Computed values

1. orthorhombic HZO (HfZrO4) in Pmmn, (010) surface plane, thickness t = 8.9 Å: PBE0@PBE calculated energy band gap 5.6 eV
2. Pb2BiSbS6 in C2/m: vdW-DF-cx calculated energy band gap 0.0 eV
3. orthorhombic tantalum pentoxide (Ta2O5) in Cmmm: DFT-PBE calculated energy band gap 2.2 eV; vs measured: Ta2O5 (phase not stated): band gap 3.85 eV (crystalline)
4. trigonal MgZnO2 in P3m1, (11-20) surface plane, thickness t = 9.9 Å: HSE06@PBE calculated energy band gap 3.8 eV; vs measured: Mg0.5Zn0.5O (alloy): band gap 4.5 eV (film, metastable solid solution)
5. orthorhombic gold(III) oxide (Au2O3) in Fdd2, (010) surface plane, thickness t = 6.4 Å: HSE06@PBE calculated energy band gap 1.0 eV
6. hexagonal Ni4InSb in P-6m2, (11-20) surface plane, thickness t = 4.2 Å: DFT-PBE calculated energy band gap 0.0 eV
7. cubic Cs2AgGaF6 in Fm-3m: PBE0@PBE calculated energy band gap 5.6 eV
8. orthorhombic hafnium oxide (HfO2) in Pbca: rSCAN calculated energy band gap 4.4 eV; vs measured: HfO2 (phase not stated): band gap 5.8 eV (approximate value)